Simulation summary

Formula & Symmetry & System & Theory & Remark & Result \\
\hline
TaIrCo4 & F-43m & +1.5% isotropic strain within the (001) plane & HSE06 & - & DOS near EF (about ±0.2 eV) 0.384 states/eV per atom; spin polarisation near the Fermi level -80.68 %; largest single-site spin moment (m_max) 2.124 μB \\
ScGaO3 & P63/mmc & on the lattice of ScInO3 & HSE06 & - & theoretical smallest direct gap 2.956 eV \\
tetragonal CHN & I4mm & - & PBEsol+D3 & - & average electron effective mass 1.26 m₀ \\
Fe2Ni12InGa & I4/mmm & - & PET-OMat-S (machine-learned potential) & - & C44 110.2 GPa; ν_VRH 0.303; longitudinal wave velocity of the polycrystalline aggregate 5.621 km s⁻¹; aggregate shear-wave velocity VS 2.989 km s⁻¹; Debye temperature (elastic) 439.2 K \\
As2SSe2 & R-3m & -1.2% uniaxial strain along [11-20] & r²SCAN+D3(BJ) & - & theoretical smallest direct gap 0.625 eV \\
SiH4 & I-43m & - & r²SCAN+rVV10 & - & average electron effective mass 0.85 m₀ \\
ZrW2CrC4 & R3m & - & r²SCAN & - & mean atomic volume 10.7 Å³/atom \\
HfLi4Zn & F-43m & - & r²SCAN & - & unit-cell parameter a 7.262 Å; density 4.712 g/cc; mean nearest-neighbour distance 2.696 Å \\
LiPd2In & Fm-3m & on the lattice of ZrPd2In & PBEsol & - & DOS near EF (about ±0.2 eV) 0.461 states/eV per atom; average vF 7.041 10⁵ m/s; C11 50.25 GPa; C12 56.73 GPa; C44 37.57 GPa \\
CCl2F3I & Cmce & - & HSE06+D3 & - & theoretical band-gap energy 3.53 eV \\
YNiMn & Pmma & - & HSE06 & - & mean atomic volume 17.5 Å³/atom \\
Hf3PtSe8 & P-1 & C2/m ordering & rev-vdW-DF2 & doubtful: the gap is so narrow that the bands may be crossed or inverted & theoretical band-gap energy 0.12 eV \\
NbV3Ge8 & Immm & - & SOGGA11 & doubtful: it includes the strain energy of another functional's geometry & formation energy per atom -0.26 eV atom⁻¹ \\
Ni4SnSb & P4mm & - & OFR2 & - & formation energy per atom -0.15 eV atom⁻¹ \\
C24H15F6O8PS8 & P-1 & - & PBEsol+D3(BJ) & doubtful: it includes the strain energy of another functional's geometry & formation energy per atom -0.48 eV atom⁻¹ \\
RhC6N6H3 & P-31m & -1.2% isotropic strain within the (0001) plane & rVV10 & doubtful & directionally averaged hole effective mass (harmonic mean) 3.015 m₀ \\